Formula, Case, Method, Remark, Result
"a 2-atom Rh cluster on Ge(100)-(2×1), with one H on each dimer atom", "lowest form found, including any reaction with the surface", r2SCAN+rVV10, "may include a change of the surface itself; it reacts with the surface, and a lower structure may well be missing", "d_min(Rh-Rh) in the cluster 2.70 Å; shortest distance to a surface H atom 1.70 Å; net Bader charge of the cluster -0.56 e; cluster-projected net spin moment, Hirshfeld scheme 0.0 μB; E_adh (vs. isolated cluster at its as-adsorbed geometry, positive if bound) 7.28 eV"
3-atom Rh cluster on α-SiO2(101) (cristobalite) with a surface F density of 4.9 nm⁻², lowest-energy non-flat-lying structure, r2SCAN+rVV10, -, "d_min(Rh-Rh) in the cluster 2.33 Å; shortest distance to a surface F atom 2.44 Å; net Bader charge of the cluster 0.08 e; cluster-projected net spin moment, Hirshfeld scheme 3.0 μB; E_adh (vs. isolated cluster at its as-adsorbed geometry, positive if bound) 0.89 eV"
6-atom Rh cluster on the bare TiN(100) surface, lowest-energy non-flat-lying structure, r2SCAN+rVV10, -, "d_min(Rh-Rh) in the cluster 2.55 Å; shortest distance to a surface N atom 1.96 Å; net Bader charge of the cluster -1.60 e; cluster-projected net spin moment, Hirshfeld scheme 0.0 μB; E_adh (vs. isolated cluster at its as-adsorbed geometry, positive if bound) 13.30 eV"
a 6-atom Rh cluster on Cu(100), lowest heaped or upright form, r2SCAN+rVV10, the program warned about an electronic state, "d_min(Rh-Rh) in the cluster 2.45 Å; shortest distance to a surface Cu atom 2.48 Å; net Bader charge of the cluster -0.74 e; cluster-projected net spin moment, Hirshfeld scheme 5.8 μB; E_adh (vs. isolated cluster at its as-adsorbed geometry, positive if bound) 13.37 eV"
"a 5-atom Rh cluster on θ-TaN(0001), with a full layer of NH in the places of the next N", lowest heaped or upright form, PBEsol, an idealized termination, "d_min(Rh-Rh) in the cluster 2.35 Å; shortest distance to a surface H atom 2.12 Å; net Bader charge of the cluster 0.26 e; cluster-projected net spin moment, Hirshfeld scheme 3.0 μB; E_adh (vs. isolated cluster at its as-adsorbed geometry, positive if bound) 3.05 eV"
"4-atom Rh cluster on CH3-terminated Si(111), with one CH3 per top-layer Si atom", most stable isomer lying flat on the surface, r2SCAN+rVV10, "the flat form may be barely stable, or a saddle; the flat form isn't level", "d_min(Rh-Rh) in the cluster 2.15 Å; shortest distance to a surface H atom 1.82 Å; net Bader charge of the cluster -0.01 e; cluster-projected net spin moment, Hirshfeld scheme 0.0 μB; E_adh (vs. isolated cluster at its as-adsorbed geometry, positive if bound) 1.25 eV"
6-atom Rh cluster on the bare RuO2(110) surface, lowest-energy non-flat-lying structure, PBEsol, the slab's magnetism may be an artefact, "d_min(Rh-Rh) in the cluster 2.39 Å; shortest distance to a surface O atom 1.97 Å; net Bader charge of the cluster 1.72 e; cluster-projected net spin moment, Hirshfeld scheme 0.0 μB; E_adh (vs. isolated cluster at its as-adsorbed geometry, positive if bound) 11.38 eV"
5-atom Rh cluster on the Pt(111) surface, lowest-energy non-flat-lying structure, r2SCAN+rVV10, -, "d_min(Rh-Rh) in the cluster 2.54 Å; shortest distance to a surface Pt atom 2.55 Å; net Bader charge of the cluster 0.77 e; cluster-projected net spin moment, Hirshfeld scheme 7.2 μB; E_adh (vs. isolated cluster at its as-adsorbed geometry, positive if bound) 10.97 eV"
5-atom Rh cluster on the Ru(0001) surface, lowest-energy non-flat-lying structure, r2SCAN+rVV10, -, "d_min(Rh-Rh) in the cluster 2.45 Å; shortest distance to a surface Ru atom 2.47 Å; net Bader charge of the cluster -0.46 e; cluster-projected net spin moment, Hirshfeld scheme 0.0 μB; E_adh (vs. isolated cluster at its as-adsorbed geometry, positive if bound) 13.18 eV"
adsorbed rhodium cluster of 6 atoms on clean monoclinic HfO2(-111), most stable isomer lying flat on the surface, r2SCAN+rVV10, -, "d_min(Rh-Rh) in the cluster 2.45 Å; shortest distance to a surface O atom 2.02 Å; net Bader charge of the cluster 0.11 e; cluster-projected net spin moment, Hirshfeld scheme 5.9 μB; E_adh (vs. isolated cluster at its as-adsorbed geometry, positive if bound) 8.03 eV"
2-atom Rh cluster on the bare TiC(100) surface, lowest-energy non-flat-lying structure, r2SCAN+rVV10, -, "d_min(Rh-Rh) in the cluster 2.39 Å; shortest distance to a surface C atom 2.09 Å; net Bader charge of the cluster -0.07 e; cluster-projected net spin moment, Hirshfeld scheme 2.7 μB; E_adh (vs. isolated cluster at its as-adsorbed geometry, positive if bound) 3.62 eV"
6-atom Rh cluster on the Ir(111) surface, lowest-energy non-flat-lying structure, r2SCAN+rVV10, the program warned about an electronic state, "d_min(Rh-Rh) in the cluster 2.52 Å; shortest distance to a surface Ir atom 2.50 Å; net Bader charge of the cluster 0.33 e; cluster-projected net spin moment, Hirshfeld scheme 5.8 μB; E_adh (vs. isolated cluster at its as-adsorbed geometry, positive if bound) 14.57 eV"
Rh_6 cluster on monolayer WS2, lowest-energy non-flat-lying structure, r2SCAN+rVV10, -, "d_min(Rh-Rh) in the cluster 2.46 Å; shortest distance to a surface S atom 2.21 Å; net Bader charge of the cluster 0.47 e; cluster-projected net spin moment, Hirshfeld scheme 3.9 μB; E_adh (vs. isolated cluster at its as-adsorbed geometry, positive if bound) 6.59 eV"
3-atom Rh cluster on the Mo(110) surface, most stable isomer lying flat on the surface, r2SCAN+rVV10, -, "d_min(Rh-Rh) in the cluster 2.78 Å; shortest distance to a surface Mo atom 2.41 Å; net Bader charge of the cluster -1.81 e; cluster-projected net spin moment, Hirshfeld scheme 0.0 μB; E_adh (vs. isolated cluster at its as-adsorbed geometry, positive if bound) 15.21 eV"
rhodium cluster (n = 3) on a bare alpha-phase Al2O3(0001) substrate, lowest-energy non-flat-lying structure, r2SCAN+rVV10, -, "d_min(Rh-Rh) in the cluster 2.32 Å; shortest distance to a surface O atom 2.09 Å; net Bader charge of the cluster -0.18 e; cluster-projected net spin moment, Hirshfeld scheme 2.9 μB; E_adh (vs. isolated cluster at its as-adsorbed geometry, positive if bound) 3.47 eV"